DFT results

W vacancy in free-standing monolayer 2H-WSe2 under 2% biaxial tensile strain / HSE06 (remark: such sites, shapes and spins missed their lab check) / net spin moment (charge 0): 0.0 μB
WCl5 adsorbed on bare Cu(111), coverage 1.14 per nm², intact / vdW-DF2 / shortest bond from adsorbate W to surface Cu: 2.82 Å
amorphous SiO2 with 4.1 OH/nm², reaction O-H* + Ru(dmpd)2 → O-Ru(dmpd)* + Hdmpd (Ru(dmpd)2 = bis(2,4-dimethylpentadienyl)ruthenium) at a full inhibitor layer of acetic acid (bound by AcOH + OH* → C2H3O2* + H2O; 3.4 per nm²), less one molecule per cell,, 1.45 nm² surface unit cell, gas-phase pressure of 10 Pa / transition-state theory on optB88-vdW//r²SCAN+rVV10 (remark: not checked against measurements; a lower path may exist; a spectator ligand has slipped on or left its metal; an unconfirmed saddle; one patch of a glass that a learned potential made; the separated products may be too high; the slab has a lower form; with estimated vibrations) / log10 of the net rate per site in s⁻¹, ignoring competing reactions (150 °C): -14.1 / log10 of the net rate per site in s⁻¹, ignoring competing reactions (250 °C): -11.7 / log10 of the net rate per site in s⁻¹, ignoring competing reactions (350 °C): -10.1
Si substituting for Cu at the (112)[1-10] symmetric tilt grain boundary in θ-CuAl2, solute coverage 1.21 atoms/nm² / r²SCAN + Landauer transport (remark: this method missed its lab check on pure metals' clean boundaries; may include another fault beside the boundary; a lower structure may exist; the solute hardly binds there; the solute's site lies off the boundary plane; may not be converged) / specific resistance added to the clean boundary's: 0.067 fΩ m² / specific resistance: 0.655 fΩ m² / mean electron reflection probability: 39.5 % / Landauer conductance per area: 0.6024 ×10¹⁵ S/m²
an isolated pair of neutral Co and Br atoms, lowest electronic state found, relative to the separate atoms / scalar-relativistic ωB97M-V (remark: not checked against measurements) / interaction energy (0.6 Å apart): 845.6 eV / interaction energy (0.7 Å apart): 492.0 eV / interaction energy (0.8 Å apart): 290.5 eV / interaction energy (0.9 Å apart): 170.4 eV / interaction energy (1 Å apart): 103.0 eV / interaction energy (1.1 Å apart): 63.67 eV
substrate-free HfO2 film with a thickness of 8 cation layers, cut parallel to the (101) plane of the polar Pca21 crystal, polar axis along c, under -3% biaxial strain, 1 OH⁻ adsorbed on the positive surface and 1 H⁺ on the negative surface per 34 Å² cell / r²SCAN on r²SCAN+rVV10 geometries (remark: not checked against measurements) / surface energy (mean of both faces, relative to the equally strained crystal and free H2O at 0 K): 1.21 J/m² / energy relative to the bulk monoclinic (P21/c) phase without strain and free H2O at 0 K: 481.2 meV per cation / energy of the equally strained crystal that it was cut from relative to the bulk monoclinic (P21/c) phase without strain: 157.5 meV per cation
water-induced Si–H bond rupture in Si(GeH3)F2–H, a cluster model for SiGe, in aqueous solution, microsolvated by 3 additional waters, in pure water, associative channel / LC-ωPBE-D3(BJ)/SMD//B3LYP-D4 (remark: this method missed its lab check; the change with temperature is unreliable) / log10 of the Eyring rate per bond in s⁻¹ (80 °C, in pure water): 1.7 / log10 of the Eyring rate per bond in s⁻¹ (160 °C, in pure water): 2.3
reaction Ru(C2H5)Cp(CO)2* + O* → Ru(C2H5)Cp(CO)* + CO2* on Ru(0001) precovered with 5.0 O per nm², periodic surface cell of 1.59 square nanometres / optB88-vdW//rev-vdW-DF2 (remark: the same calculation in rev-vdW-DF2 missed its lab check on clean surfaces' barriers; the barrier may be too low, as DFT didn't follow the whole path; DFT didn't follow the whole path) / activation barrier from the separately adsorbed reactants: 1.45 eV